Computed values

Mo₄TaV₃ (Pmmm, orthorhombic), W at the vanadium position (W_V) (site 1 of 2), 1/12 substitution by OFR2 (remark: doubtful: it includes the strain energy of another functional's geometry) => energy of substitution -0.01 eV
In₂Ru (P4/mmm, tetragonal) by DFT (r2SCAN) => lattice parameter a 4.555 Å, c-axis lattice parameter 3.044 Å
4H-Ge, substitutional Li (Li_Ge) (site 2 of 2), 12.5% Li doping by rev-vdW-DF2 => calculated ε(lowest unoccupied) − ε(highest occupied) 0.000 eV
Ni2PtF8, (001) film, about 8 Å thick (on the ordered crystal's own axes), with Br for the outermost F by DFT-PBEsol => conduction band minimum below the vacuum level 5.27 eV
Al₆NbTi (C2/m, monoclinic), neutral Al vacancy (V_Al) (next to 8 Al, 2 Nb and 2 Ti), 24 atoms/cell by WC => density of states within about 0.4 eV of the Fermi energy 0.492 states/eV per atom
AlAs₃In₂ (Cmc2₁, orthorhombic), (110) face, 12.4 Å thin film by hybrid DFT (HSE06) => surface energy σ 0.54 J m-2
C₃Mo₂W₄ (Cm, monoclinic), (010) face, 13.5 Å thin film by DFT (r2SCAN) => density of states within about 0.2 eV of the Fermi energy 0.631 states/eV per atom
RuCo6Cu5 (Pm), neutral Cu vacancy (next to 4 Co and 8 Cu), 48-atom cell by DFT (r2SCAN) => density of states within about 0.4 eV of the Fermi energy 0.738 states/eV per atom, spin polarization around the Fermi energy -52.06 %, total spin moment per cell 45.8 Bohr magnetons, maximum site-projected spin moment 1.981 Bohr magnetons
Cu₃P₂Y (P3̄m1, trigonal), (112̄0) face, 3.9 Å thin film by r²SCAN+rVV10 => VBM depth below vacuum 4.44 eV
Tl3NbS4 (I-43m), Hg substituting for Tl, 8.33% Hg by PBEsol+SOC => total spin moment per cell 0.996 Bohr magnetons, maximum site-projected spin moment 0.271 Bohr magnetons, maximum on-site orbital magnetic moment (absolute value) 0.001 Bohr magnetons
Ge₇Ti₄Zn (I4̄m2, tetragonal) by DFT-PBEsol => density of states within about 0.4 eV of the Fermi energy 0.392 states/eV per atom, shear modulus (VRH average) 86.40 GPa, VRH Young's modulus 209.7 GPa, C11 229.4 GPa, C12 104.3 GPa, C13 61.18 GPa
Al₅CuTi₄ (P3m1, trigonal), neutral Ti vacancy (V_Ti) (site 4 of 4), 40 atoms/cell by hybrid DFT (HSE06) => density of states within about 0.4 eV of the Fermi energy 0.463 states/eV per atom
AuCuPt₇ (Imm2, orthorhombic) by DFT-PBEsol => cell volume per atom 14.8 Å^3/atom
Ta4NbMo2C7 (Cm) by HISS => density of states within about 0.4 eV of the Fermi energy 0.281 states/eV per atom
TiMo3Se8 (Pmm2), neutral Se vacancy (site 3 of 4), 48-atom cell by hybrid DFT (HSE06) => density of states within about 0.4 eV of the Fermi energy 0.226 states/eV per atom
CaO₆SrTi₂ (I4̄2m, tetragonal) by DFT (r2SCAN) (remark: doubtful: the cell and its end members may not have kept one structure) => CaTiO₃–SrTiO₃ mixing energy (I4/mcm endmembers as reference) 7.885 meV/atom